AM05 run on Ni3In (space group Pm-3m) finished: density of states within about 0.4 eV of the Fermi energy = 1.179 states/eV per atom, degree of spin polarisation around E_F = -27.51 %, largest on-site spin moment = 0.241 μ_B
HSE06 run on hexagonal Ga2S3 (space group P61), Au substituting for Ga (site 1 of 2), 1 in 12 finished: calculated max. energy gap near E_F = 2.256 eV, calculated energy separation between the highest filled and lowest empty states = 2.256 eV [experimental value: undoped Ga2S3 (α): optical gap 3.42 eV (77 K)]
r2SCAN run on Rb2HgGeSe4 (space group I-4, #82), (100) face, 11.6 Å slab finished: calculated min. direct gap = 1.697 eV
PET-OMat-S+D3(BJ) (machine-learned potential) run on CaSn2S5 (space group Pmmn, #59) finished: volume per atom = 26.0 Å³ per atom